First-principles data

r2SCAN+rVV10 predicts that Sc2TeSe2 (space group Immm) has a lattice thermal conductivity along a at 300 K by the Boltzmann equation in r2SCAN of 7.40 W/(m K), a lattice thermal conductivity along b at 300 K by the Boltzmann equation in r2SCAN of 7.60 W/(m K), a lattice thermal conductivity along c at 300 K by the Boltzmann equation in r2SCAN of 4.40 W/(m K), a free path beyond which half of the heat is carried at 300 K by the Boltzmann equation in r2SCAN of 27.9 nm, a mean lattice thermal conductivity with one isotope of each element at 300 K by the Boltzmann equation in r2SCAN of 6.57 W/(m K) and a share of the heat-carrying phonons' scattering that is by four-phonon collisions at 300 K by the Boltzmann equation in r2SCAN of 14.8 %.